Simulation summary

Crystal  Space group  Theory  Result  lab value
IrOTi3  Cmcm, No. 63  vdW-DF-cx  density 8.86 g/cm³; energy above competing phases -5 meV/atom; states at Fermi level 0.72 per eV per atom  -
C4HfNb2Sc  R3m, No. 160  r²SCAN  density 8.01 g/cm³; energy above competing phases 43 meV/atom; states at Fermi level 0.27 per eV per atom  -
AsAu3Te4  Pmn21, No. 31  r²SCAN+rVV10  density 8.04 g/cm³; energy above competing phases 145 meV/atom; cohesive energy 2.95 eV/atom  -
1T'-tantalum ditelluride  -  r²SCAN+rVV10  density 9.04 g/cm³; energy above competing phases -41 meV/atom; cohesive energy 4.88 eV/atom; states at Fermi level 0.34 per eV per atom  density 9.4 g/cm³ (monoclinic, 298 K)
alpha-iron tetraphosphide  -  r²SCAN  density 4.16 g/cm³; energy above competing phases 6 meV/atom; cohesive energy 3.99 eV/atom  density 4.133 g/cm³ (monoclinic)
F7Lu2Na  R-3m, No. 166  r²SCAN  density 6.23 g/cm³; energy above competing phases 59 meV/atom; cohesive energy 5.66 eV/atom  -
Ba3MnO5  I4/mcm, No. 140  r²SCAN+U  density 5.83 g/cm³; energy above competing phases 52 meV/atom  -
Hg3ZrSe2Br6  P21/c  r²SCAN+rVV10  density 6.20 g/cm³; energy above competing phases -11 meV/atom; cohesive energy 2.80 eV/atom  Hg3ZrSe2Br6 (phase not stated): density 6.16 g/cm³ (calculated from lattice parameters, X-ray density)
KTbO2  P63/mmc  r²SCAN+rVV10  density 5.96 g/cm³; energy above competing phases -156 meV/atom  KTbO2 (α-NaFeO2 type, R-3m): density 5.79 g/cm³ (powder, directly measured, not X-ray density)
MoPt2  Immm, No. 71  r²SCAN  density 17.81 g/cm³; energy above competing phases -70 meV/atom; cohesive energy 6.03 eV/atom; states at Fermi level 0.60 per eV per atom  -
InSb4Te7  P-3m1, No. 164  r²SCAN  density 6.20 g/cm³; energy above competing phases 30 meV/atom; cohesive energy 2.53 eV/atom; states at Fermi level 0.26 per eV per atom  -
BiCdO3  R3  r²SCAN  density 8.51 g/cm³; energy above competing phases 22 meV/atom; cohesive energy 3.53 eV/atom  -
La2SrTe4  I-42d, No. 122  r²SCAN  density 6.17 g/cm³; energy above competing phases 11 meV/atom; cohesive energy 4.60 eV/atom  -
telluronevskite (Bi3Se2Te)  -  HSE  density 7.73 g/cm³; energy above competing phases 8 meV/atom  -
C3SiV4  P63/mmc, No. 194  r²SCAN  density 5.52 g/cm³; energy above competing phases 66 meV/atom; cohesive energy 6.34 eV/atom; states at Fermi level 0.71 per eV per atom  -
CaGaGe  P63/mmc, No. 194  rev-vdW-DF2  density 4.57 g/cm³; energy above competing phases -28 meV/atom; states at Fermi level 0.22 per eV per atom  -
TiSnSb  Fddd  GGA-PBEsol  density 7.55 g/cm³; energy above competing phases -13 meV/atom; states at Fermi level 0.56 per eV per atom  -
N2SiTi3  P63/mmc, No. 194  GGA-PBEsol  density 4.98 g/cm³; energy above competing phases 12 meV/atom; states at Fermi level 0.38 per eV per atom  -
potassium tetraamidozincate  P-1, No. 2  r²SCAN+rVV10  density 2.14 g/cm³; energy above competing phases -18 meV/atom; cohesive energy 3.20 eV/atom  density 1.98 g/cm³ (single crystal, measured density)
GaTi2W  Fm-3m, No. 225  r²SCAN  density 9.28 g/cm³; energy above competing phases 82 meV/atom; cohesive energy 5.33 eV/atom; states at Fermi level 0.65 per eV per atom  -
ReIr  P-6m2  r²SCAN  density 21.92 g/cm³; energy above competing phases 107 meV/atom; cohesive energy 7.54 eV/atom; states at Fermi level 0.64 per eV per atom  -
VIr5  P4/mmm  r²SCAN  density 19.99 g/cm³; energy above competing phases 29 meV/atom; states at Fermi level 0.80 per eV per atom  -
rock-salt YS  Fm-3m  r²SCAN+rVV10  density 4.81 g/cm³; energy above competing phases -35 meV/atom; cohesive energy 6.02 eV/atom; states at Fermi level 0.44 per eV per atom  density 4.92 g/cm³ (cubic)
BeGeAs2  I-42d  r²SCAN  density 4.86 g/cm³; energy above competing phases -66 meV/atom; cohesive energy 3.60 eV/atom  -
scheelite-type barium tungstate  I41/a, No. 88  r²SCAN+U  density 6.33 g/cm³; energy above competing phases -86 meV/atom  density 6.35 g/cm³ (tetragonal)
Li3Mg2Sn3  C2/m, No. 12  r²SCAN+rVV10  density 4.09 g/cm³; energy above competing phases 109 meV/atom; cohesive energy 2.60 eV/atom; states at Fermi level 0.26 per eV per atom  -
Al2Cu2SSe3  C2, No. 5  r²SCAN  density 4.50 g/cm³; energy above competing phases 4 meV/atom; cohesive energy 3.99 eV/atom  -
orthorhombic barium orthosilicate  -  r²SCAN+rVV10  density 5.53 g/cm³; energy above competing phases -83 meV/atom; cohesive energy 6.28 eV/atom  density 5.48 g/cm³ (Eu2+-activated phosphor)
CuKTe2Zn  I-4m2, No. 119  r²SCAN+rVV10  density 5.30 g/cm³; energy above competing phases 32 meV/atom; cohesive energy 2.97 eV/atom  CuKTe2Zn (tetragonal, I4/mmm): density 5.172 g/cm³ (X-ray density)
F12KPd4  R-3, No. 148  r²SCAN  density 4.65 g/cm³; energy above competing phases 45 meV/atom; cohesive energy 3.28 eV/atom  -
Zr5CoSb3  P63/mcm  r²SCAN  density 7.85 g/cm³; energy above competing phases 17 meV/atom; cohesive energy 5.27 eV/atom; states at Fermi level 0.53 per eV per atom  -
wurtzite-stannite Cu2CdGeS4  Pmn21  r²SCAN  density 4.62 g/cm³; energy above competing phases -3 meV/atom; cohesive energy 3.58 eV/atom  density 4.6067 g/cm³ (orthorhombic, from X-ray cell)